Calculations on a freestanding sheet of TiSe2 (two layers, turned 180°, Se over a deeper Se) with DFT (LDA) yield an electronic DOS in a window of about ±0.2 eV centered on the Fermi energy of 0.324 states/eV per atom. Calculations on a freestanding sheet of GaCBr (two layers, parallel, Br over Ga) with PBE+D3(BJ) (remark: doubtful) yield an electronic DOS in a window of about ±0.2 eV centered on the Fermi energy of 0.136 states/eV per atom.